| formula | space group | theory | ΔE$_{f}$ [eV atom⁻¹] |
|---|---|---|---|
| YIn2GaN4 | Pmm2 | RPA@r2SCAN | -0.5 |